Within r2SCAN meta-GGA, Al2Mo3O12 (Pbcn) is found to have an elongation of the Wulff shape of 1.04, a Wulff shape flatness of 1.575, an area fraction of the dominant facet family in the Wulff shape of 38 %, an area-averaged γ of the equilibrium crystal shape (ECS) of 0.54 J m⁻², a nanoparticle formation energy (size 5 nm) of -2.392 eV atom⁻¹ and a Wadell sphericity of the Wulff polyhedron of 0.89.
tetragonal Co2Pd (I4/mmm) was studied in r2SCAN meta-GGA, where its elongation of the Wulff shape equals 1, its Wulff shape flatness equals 1.01, its area fraction of the dominant facet family in the Wulff shape equals 44 %, its area-averaged γ of the equilibrium crystal shape (ECS) equals 1.94 J m⁻², its nanoparticle formation energy (size 5 nm) equals 0.238 eV atom⁻¹ and its Wadell sphericity of the Wulff polyhedron equals 0.96.
Within r2SCAN+U, orthorhombic Cs2CoO3 (Cmce) is found to have an elongation of the Wulff shape of 1.642, a Wulff shape flatness of 1.59, an area fraction of the dominant facet family in the Wulff shape of 49 %, an area-averaged γ of the equilibrium crystal shape (ECS) of 0.22 J m⁻², a nanoparticle formation energy (size 5 nm) of -1.350 eV atom⁻¹ and a Wadell sphericity of the Wulff polyhedron of 0.78.
Within r2SCAN meta-GGA, orthorhombic Ca5SiO4(PO4)2 (P2_12_12_1) (remark: with most of the surface rearranged) is found to have an elongation of the Wulff shape of 1.06, a Wulff shape flatness of 1.102, an area fraction of the dominant facet family in the Wulff shape of 31 %, an area-averaged γ of the equilibrium crystal shape (ECS) of 0.85 J m⁻², a nanoparticle formation energy (size 5 nm) of -3.125 eV atom⁻¹ and a Wadell sphericity of the Wulff polyhedron of 0.89.
Within r2SCAN meta-GGA, monoclinic Zr2NiGe2 (C2/m) is found to have an elongation of the Wulff shape of 1.08, a Wulff shape flatness of 1.04, an area fraction of the dominant facet family in the Wulff shape of 22 %, an area-averaged γ of the equilibrium crystal shape (ECS) of 1.787 J m⁻², a nanoparticle formation energy (size 5 nm) of -0.607 eV atom⁻¹ and a Wadell sphericity of the Wulff polyhedron of 0.95.
ζ-Ti4N3 was studied in r2SCAN meta-GGA, where its elongation of the Wulff shape equals 1.07, its Wulff shape flatness equals 1, its area fraction of the dominant facet family in the Wulff shape equals 88 %, its area-averaged γ of the equilibrium crystal shape (ECS) equals 1.767 J m⁻², its nanoparticle formation energy (size 5 nm) equals -1.576 eV atom⁻¹ and its Wadell sphericity of the Wulff polyhedron equals 0.82.
Within r2SCAN+rVV10, cubic CaY2O4 (Fd-3m) (remark: with most of the surface rearranged) is found to have an elongation of the Wulff shape of 1, a Wulff shape flatness of 1, an area fraction of the dominant facet family in the Wulff shape of 69 %, an area-averaged γ of the equilibrium crystal shape (ECS) of 1.314 J m⁻², a nanoparticle formation energy (size 5 nm) of -3.498 eV atom⁻¹ and a Wadell sphericity of the Wulff polyhedron of 0.89.
SrCu2O2 (I41/amd) was studied in r2SCAN meta-GGA, where its elongation of the Wulff shape equals 1.08, its Wulff shape flatness equals 1, its area fraction of the dominant facet family in the Wulff shape equals 56 %, its area-averaged γ of the equilibrium crystal shape (ECS) equals 0.82 J m⁻², its nanoparticle formation energy (size 5 nm) equals -1.424 eV atom⁻¹ and its Wadell sphericity of the Wulff polyhedron equals 0.90.
Within r2SCAN+rVV10, stannite-type Cu2HgSnSe4 is found to have an elongation of the Wulff shape of 1, a Wulff shape flatness of 1.18, an area fraction of the dominant facet family in the Wulff shape of 31 %, an area-averaged γ of the equilibrium crystal shape (ECS) of 0.49 J m⁻², a nanoparticle formation energy (size 5 nm) of -0.226 eV atom⁻¹ and a Wadell sphericity of the Wulff polyhedron of 0.95.
WC-type HfS was studied in r2SCAN meta-GGA, where its elongation of the Wulff shape equals 1, its Wulff shape flatness equals 1.08, its area fraction of the dominant facet family in the Wulff shape equals 34 %, its area-averaged γ of the equilibrium crystal shape (ECS) equals 1.77 J m⁻², its nanoparticle formation energy (size 5 nm) equals -1.453 eV atom⁻¹ and its Wadell sphericity of the Wulff polyhedron equals 0.96.
Within r2SCAN+rVV10, tetragonal BaZnBi2 (I4/mmm) is found to have an elongation of the Wulff shape of 1.03, a Wulff shape flatness of 1, an area fraction of the dominant facet family in the Wulff shape of 42 %, an area-averaged γ of the equilibrium crystal shape (ECS) of 0.58 J m⁻², a nanoparticle formation energy (size 5 nm) of -0.479 eV atom⁻¹ and a Wadell sphericity of the Wulff polyhedron of 0.95.
Within r2SCAN meta-GGA, orthorhombic Nb2B3 (Cmcm) is found to have an elongation of the Wulff shape of 1.02, a Wulff shape flatness of 1.03, an area-averaged γ of the equilibrium crystal shape (ECS) of 2.66 J m⁻², a nanoparticle formation energy (size 5 nm) of -0.599 eV atom⁻¹ and a Wadell sphericity of the Wulff polyhedron of 0.92.